DFT results

According to r2SCAN+U, Mo₂NiO₇ in P2₁2₁2 (element: Li) has an average binding energy per Li atom in the voids of 3.11 eV, a V_avg for Li intercalation of 3.11 V, a ΔV/V0 on Li insertion of -10.3 %, a moles of Li atoms taken up per mole of host formula units of 1 and an energy above competing phases after full Li insertion of 108 meV per atom.
According to HSE06, O₅V₂ in P4/n (element: Li) has an average binding energy per Li atom in the voids of 3.33 eV, a V_avg for Li intercalation of 3.33 V, a ΔV/V0 on Li insertion of 9.7 %, an energy above competing phases after full Li insertion of 42 meV per atom and a theoretical Eg (Li-filled) of 3.22 eV.
According to HSE06, GeSi₇ in P4̄3m (element: Li) has an average binding energy per Li atom in the voids of 0.13 eV, a V_avg for Li intercalation of 0.13 V, a ΔV/V0 on Li insertion of 26.7 % and a theoretical Eg (Li-filled) of 0.00 eV.
According to r2SCAN+U, AlO₈V₄ in R3m (element: Li) has an average binding energy per Li atom in the voids of 3.81 eV, a V_avg for Li intercalation of 3.81 V, a ΔV/V0 on Li insertion of 1.6 % and an energy above competing phases after full Li insertion of 13 meV per atom.